1. Ni₃AuN (space group Pm3̄m): OFR2 (remark: the magnetic order is undecided) magnetic moment per atom 0.1 μB/atom